[transition-state theory on r2SCAN+rVV10] bare (110) face of tungsten, reaction [C2H5S]* + Hf(NMe2)4 → NMe2* + [C2H5S]Hf(NMe2)3 (Hf(NMe2)4 = tetrakis(dimethylamido)hafnium) at a full inhibitor layer of ethanethiol (bound by EtSH → C2H5S* + ½ H2; 6.1 per nm²), less one molecule per cell,, at a gas pressure of 10 Pa, in a 1.48 nm² simulation cell (remark: not checked against measurements; from a constrained structure, not a true saddle; with estimated vibrations): log10 of the frequency factor for reaction of the adsorbed molecule in s⁻¹ at 250 °C = 8.5, log10 of the forward rate constant from the adsorbed state (s⁻¹) at 250 °C = -9.5
[r2SCAN+rVV10] isolated Pd atom on suspended single-layer h-BN containing a V_B, strained 6% biaxially in tension, adatom at its adsorption site, supercell with 71 sheet atoms: HOMO level, with the atom-side vacuum level as zero = -5.10 eV, lowest unoccupied eigenvalue aligned to the electrostatic vacuum potential on the atom's side = -4.62 eV
[r2SCAN+rVV10] ZrO₂ in the amorphous state, one H2O molecule (remark: not checked against measurements; a learned potential made the glass; for the intact gas, which may also react with the glass): solution energy E_sol at the lowest-energy site (gas-phase reference, negative = bound, median over 5 simulation cells) = -0.90 eV, solution energy E_sol including ZPE at the lowest-energy site (vs. the free gas, negative = bound, median of 5 cells) = -0.80 eV
[PBEsol ΔSCF on r2SCAN+rVV10 geometries] bare RuAl(110), B atom (in BCl2; bonded to 2 Cl, and to 2 Ru of the surface) of reacted BCl3 (split into BCl2 (on Ru) and Cl (on Al and Ru)), coverage 1.00 per nm² (remark: not checked against measurements; other products may be lower): B 1s chemical shift from boron bonded to 3 Cl in the free BCl₃ molecule, vacuum-referenced by adding the adsorbate-free surface's work function = -4.34 eV
[r2SCAN + a Boltzmann size-effect model] PtCu3 (Pm-3m), averaged over orientations, single crystal with fully diffuse surfaces (remark: not checked against measurements; its bulk resistivity comes from a calculation that missed its lab check): electrical resistivity at T = 295 K for a square cross-section interconnect line with 5 nm width = 21.1 μΩ-cm, electrical resistivity at T = 295 K for a square cross-section interconnect line with 10 nm width = 12.2 μΩ-cm, electrical resistivity at T = 295 K for a square cross-section interconnect line with 20 nm width = 7.67 μΩ-cm, electrical resistivity at T = 295 K for a square cross-section interconnect line with 50 nm width = 4.87 μΩ-cm
[rev-vdW-DF2] surface reaction H₂(ad) → 2 H(ad) on Mo(110) with coadsorbed (CH₃)₃CN (1.7 nm⁻²), slab cell with a surface area of 1.75 nm² (remark: not checked against measurements): reaction energy with each species adsorbed separately = -1.14 eV
[detailed balance with unit sticking on rev-vdW-DF2] CH₃C(CH₂)CH₃* on Si-terminated TaSi₂(10-12) (remark: this method missed its lab check on binding energies): log10 of the desorption rate constant in s⁻¹ at 200 °C = 8.6, log10 of the desorption rate constant in s⁻¹ at 300 °C = 10.2, log10 of the desorption rate constant in s⁻¹ at 400 °C = 11.4
[HSE] tetragonal polymorph of HfO₂ (P42/nmc) with 6.25% of its cation sites taken by Mg and 12.5% by Ta, no applied stress, one SQS realization with cell contents Hf₂₆Ta₄Mg₂O₆₄ (remark: not checked against measurements; the tetragonal cell is distorted, and is tetragonal only on average): average ion-clamped dielectric constant ε_∞ = 4.39
[RPBE on rescaled rev-vdW-DF2 geometries] B substituting for one Al atom in the outermost atomic layer of Al-terminated Al₃Ta(110) (remark: the same calculation in rev-vdW-DF2 missed its lab check on pure metals): E_form(B_Al) with respect to BH₃(g) − 3/2 H₂(g) and solid Al = 0.58 eV, E_seg (vs. equivalent site 5.3 Å deep, negative when this site is preferred) = -0.84 eV
[r²SCAN] monoclinic hafnium oxide (P2₁/c, monoclinic), Hᵢ-F_O pair, O site type: 3 × Hf at mean 2.08 Å, spin polarization 0 μB at q = 0 and 1 μB at q = -1 (remark: one charge is never the lowest (negative U); one charge would lose its carrier to a band; this method missed its lab check): (-1/0) level relative to the valence band maximum = 4.77 eV, (-1/0) level's depth below the conduction band minimum = -0.19 eV
[r2SCAN+rVV10] Si(100)-(2×1), with one OH and one H on each dimer, and every OH on the same side of the row, band of the antisymmetric C-H stretch of CH3 bonded to Si (6 modes per cell) at the reacting site after the step O-H* + SiMe3(NMe2) → O-SiMe3* + HNMe2, 1.2 nm² cell (remark: the product may have lower forms): average length of the stretching bonds = 1.094 Å, longitudinal Cartesian force constant between the bonded atoms = 30.1 eV/Å²
[harmonic transition-state theory on RPBE//rev-vdW-DF2] the reaction SiCl3CH3* → CH3* + SiCl3* on Ni(111) (remark: the path may rise further; only an estimate, as no saddle converged; further bonds break past the saddle; the reactant is unbound in this method, so this means little): decadic logarithm of the forward rate coefficient in s⁻¹ at 200 °C = 3.3, decadic logarithm of the forward rate coefficient in s⁻¹ at 300 °C = 4.8, decadic logarithm of the forward rate coefficient in s⁻¹ at 400 °C = 5.8
[r2SCAN+rVV10] clean GaAs(001)-β2(2×4), reaction GaCl3(g) → GaCl2* + Cl* (dissociative adsorption; GaCl2 goes to the Ga atom and Cl to the As atom) at a threefold atom at the trench's edge and the dimer atom that it bears (bare Ga and bare As), 2.55 nm² cell (remark: one fragment hasn't reached its own site; other bonds change too): ZPE correction to the reaction energy, separated reactants → product = 0.00 eV
[r2SCAN with a full core hole] low-density a-InGaZnO₄ (ρ = 4.75 g/cm³), O atom (neighbours Ga at 1.82 Å (which has 3 O), Zn at 1.94 Å (4 O), In at 2.07 Å (5 O); 2.84 Å from the defect) at an O vacancy (charge 0; the missing O was bonded to 2 In and 1 Ga; nearest metals In at 1.7 Å, Ga at 1.7 Å, In at 1.8 Å, Zn at 3.4 Å and In at 3.8 Å) (remark: such values missed their lab check; a learned potential made the glass): O K-edge absorption onset shift relative to the same atom without the defect = -0.54 eV, O K-edge NEXAFS centroid shift referenced to the same atom without the defect = 0.14 eV
[rev-vdW-DF2//r2SCAN+rVV10] O-covered Pt(111) at a coverage of 22.5 O atoms/nm², starting from the clean surface, removal of one surface atom as PtO2(g), 0.80 nm² slab cell (remark: not checked against measurements; a rebuilt layer, which a real surface needn't reach; an upper bound): lowest removal energy found among the sites, with any ligands supplied by the surface = 4.66 eV
[r²SCAN] amorphous In-Zn mixed oxide with a molar In-to-Zn ratio of 1:1, O atom (bonded to 2 In and 2 Zn; 3.03 Å from the defect) at an O vacancy (charge +2; the missing O was bonded to 2 In and 1 Zn; nearest metals In at 2.1 Å, Zn at 2.2 Å, In at 2.3 Å, Zn at 2.9 Å and In at 2.9 Å) (remark: such values missed their lab check; a learned potential made the glass): ¹⁷O NMR quadrupolar coupling parameter C_Q = -3.14 MHz, asymmetry parameter of the nuclear quadrupole interaction = 0.84
[B3LYP-D4/C-PCM] the first transition state in the aqueous cleavage of the Si-Si bond of Si(BH3⁻)(SiH3)(OH)-SiH3 (a cluster model of silicon with boron) by HF, 3 further explicit waters, etchant at 1 mol/L, direct path with no adduct; at this point: Si-F forms, Si-Si breaks and 2 H transfers: silicon–silicon separation along the bond to the leaving group = 3.175 Å, magnitude of the imaginary vibrational frequency = 60 1/cm, Si-F distance (forming bond) = 1.722 Å, angle θ between the incipient bond and the bond to the leaving group (LG) = 170 deg
[r²SCAN] amorphous InGaZnO_x (In/Ga/Zn molar ratio 1/3/6), O atom (bonded to 2 Ga and 2 Zn; 2.66 Å from the defect) at an O vacancy holding one H (charge -1; as H on metal; the missing O was bonded to 1 In, 1 Ga and 2 Zn; nearest metals Ga at 1.9 Å, Zn at 2.0 Å, Zn at 2.3 Å, In at 2.9 Å and Zn at 3.5 Å) (remark: such values missed their lab check; a learned potential made the glass; it may ionize in a larger cell; metals trap two of the electrons, and in HSE06 such forms are almost never as stable as charge +1): ¹⁷O NMR quadrupolar coupling parameter C_Q = -2.99 MHz, asymmetry parameter of the nuclear quadrupole interaction = 0.78
[harmonic transition-state theory on optB88-vdW//rev-vdW-DF2] SiH₃SiH₂(a) → SiH₃(a) + SiH₂(a) on the (110) face of CsCl-prototype RuSi terminated by both Ru and Si (remark: the same calculation in rev-vdW-DF2 missed its lab check on barriers; a bond is so stretched that an adsorbate may be little more than its pieces): decadic logarithm of the forward rate coefficient in s⁻¹ at 200 °C = 4.8, decadic logarithm of the forward rate coefficient in s⁻¹ at 300 °C = 6.3, decadic logarithm of the forward rate coefficient in s⁻¹ at 400 °C = 7.4
[PW6B95-D3(BJ)//ωB97X-D3(BJ)] gas-phase adduct of TiCl₄ with SiH₃N(CH₃)₂ preceding ligand exchange to Ti(N(CH₃)₂)Cl₃ and SiH₃Cl, singlet state (remark: not checked against measurements): ΔH_298 with respect to the isolated reactants = -47.4 kJ/mol
[r2SCAN+rVV10] short-circuited Au(111)/Hf₀.₅Zr₀.₅O₂(111)/Au(111) capacitor with the film in the ferroelectric Pca2_1 phase, single-domain ordered-alloy film of 6 cation layers, abrupt interfaces, fcc-Au coherently strained to the film, cubic fluorite as the polarization reference (remark: not checked against measurements): minimum principal strain of the electrode matched to the film (tensile positive) = -7.2 %, maximum in-plane principal strain applied to the electrode to match the film (positive for tension) = -4.8 %
[LAK on r2SCAN geometries] amorphous Ga-Zn mixed oxide with a molar Ga-to-Zn ratio of 5:1, O atom (bonded to 2 Ga and 1 Zn; 3.14 Å from the defect) at an O vacancy (charge 0; the missing O was bonded to 3 Ga; nearest metals Ga at 1.5 Å, Ga at 1.9 Å, Ga at 2.5 Å, Ga at 3.1 Å and Ga at 3.5 Å) (remark: such values missed their lab check; a learned potential made the glass): ¹⁷O NMR quadrupolar coupling parameter C_Q = 1.95 MHz
[PBEsol on rescaled r2SCAN geometries] scandium trialuminide (Pm-3m, cubic), free-standing (110) nanofilm (thickness 0.72 nm), 5 atomic layers thick, Al-terminated top and bottom, top side covered with 4.2 ordered F adatoms per nm² (remark: this method missed its lab check on elements' work functions): WF (avg. of top and bottom faces) = 4.07 eV
[r2SCAN+rVV10//rev-vdW-DF2] dissociation of adsorbed AlCl₃ into adsorbed AlCl₂ and an adsorbed Cl atom on Al-terminated γ-TiAl(110) (remark: this method puts whole depositions too far uphill; the slab's lower magnetic state isn't used): reaction energy with each species adsorbed separately = 0.22 eV
[r2SCAN ΔSCF on r2SCAN+rVV10 geometries] adsorbate-free Co (0001) facet, C atom (in CH3; bonded to 3 H, and to 3 Co of the surface) of reacted SiMe3Cl (split into C2H6Si (on Co), CH3 (on Co) and Cl (on Co)), at a coverage of 1.19/nm² (remark: its lab check passed, but had no case like this; other products may be lower): binding energy E_b of the carbon 1s level with respect to the Fermi energy after calibration to one experimental line = 283.83 eV
[rev-vdW-DF2//r2SCAN+rVV10] fluorinated cubic bixbyite In₂O₃(111), with 3.4 bridging F per nm², after replacing 1.7 O per nm² by 2 F each, removal of one surface atom as InF3(g), 1.78 nm² slab cell (remark: not checked against measurements; an upper bound): lowest removal energy found among the sites, with any ligands supplied by the surface = 4.83 eV
[transition-state theory on r2SCAN+rVV10] methylated amorphous SiO2 (a model of SiOCH), with 2.8 Si-CH3 and 1.4 OH per nm², trimethoxy(phenyl)silane adsorbed, 1.45 nm² cell, gas at 10 Pa (remark: not checked against measurements; one patch of a glass that a learned potential made; the slab may have a lower form): log10 of the equilibrium fractional coverage by the intact molecule at 250 °C, ignoring reactions = -5.7
[harmonic transition-state theory on r2SCAN+rVV10//rev-vdW-DF2] step in which adsorbed Ir(CH₂CHCH₂)₂ and adsorbed H react to give adsorbed Ir(CH₂CHCH₂) and adsorbed CH₃CHCH₂ on Ir(211) (remark: the same calculation in rev-vdW-DF2 missed its lab check on barriers): log10 of the forward rate constant in site⁻¹ s⁻¹ at 200 °C and unit coverages = 0.1, log10 of the forward rate constant in site⁻¹ s⁻¹ at 300 °C and unit coverages = 2.4, log10 of the forward rate constant in site⁻¹ s⁻¹ at 400 °C and unit coverages = 4.0, log10 of the reverse rate coefficient in s⁻¹ per surface site at 300 °C, for unit coverages of the reacting species = 4.6
[r2SCAN+rVV10] 90° ferroelectric domain wall lying in the (011) plane of Pca2_1 Zr₀.₇₅Hf₀.₂₅O₂ in the head-to-tail configuration, a twin that exchanges b and c, by the operation (-a,c,b), cations ordered with one Hf in each 12-atom cell (remark: not checked against measurements): computed band-gap energy (of a single domain, on the supercell's k-mesh) = 4.46 eV, computed band-gap energy (with the walls, on the supercell's k-mesh) = 4.08 eV, valence band maximum referenced to the monodomain VBM = 0.09 eV, ΔE_c relative to a single domain = -0.29 eV, size of the potential step across the wall = 0.34 eV
[DFT-LDA] TiO₂:Zr (rutile, 1 Zr_Ti in 8 f.u.), (110) film at +2% biaxial strain, space group Cm, the ideal rutile cell's axes a ≤ b (remark: the same calculation in r2SCAN+rVV10 missed its lab check; functionals disagree on how polar it is; for one orientation of the dopants; the cell is polar, so this may be a frozen ferroelectric's response; its symmetry isn't settled; r2SCAN+rVV10 missed a lab check of how strain shifts anatase's soft mode; undoped rutile TiO2 comes out much too soft): soft-mode wavenumber along a = 17 1/cm, frequency of the soft mode polarized along b = 17 1/cm, soft-mode frequency (E ∥ c) = 17 1/cm, relative contribution of the soft mode to the lattice dielectric constant along a = 0.79, Δε_soft/ε_ion along b = 0.79, soft-mode dielectric strength normalised to the sum over all polar phonons (E ∥ c) = 0.88
[ωB97M-V//ωB97X-D3(BJ)] the gas-phase ion-pair formation e⁻ + AlS → Al⁺ + S⁻ + e⁻ (remark: not checked against measurements; unsure, as CCSD(T) disagrees): thermodynamic energy threshold E_thr at 0 K = 7.69 eV
[HSE06 on r2SCAN geometries] BN (F-43m), perfect 60° dislocation, Burgers vector 1/2⟨110⟩, line along ⟨110⟩, glide plane (111), lowest core structure found, dipole array with cores 12 Å apart (remark: this method missed its lab check): topmost filled level over both cores, measured from the top of the bulk valence band, at a bulk gap of 5.79 eV = 1.93 eV, lowest unoccupied state above the bulk valence band maximum, over both dislocation cores, for a bulk band gap of 5.79 eV = 3.48 eV